Simulation summary

crystal	space group	system	method	result
LaCuGe (lanthanum copper germanide)	P6̄m2, No. 187	+0.75% biaxial strain parallel to (0001)	HSE	volume 22.4 Å³/atom
Ti₄TaCrSi₄ (titanium tantalum chromium silicide)	P3m1, No. 156	-	GAM	density of states within about 0.2 eV of the Fermi level 0.788 states/eV per atom; spin polarisation near the Fermi level 1.70 %; largest spin moment on one atom 2.390 μB